Calculated properties

- TiWO5 (I4mm): HSE06 calculated E_g (direct) 1.994 eV
- CuAu-ordered GaInP2 (P-4m2, no. 115): PBE volume 23.7 Å³ per atom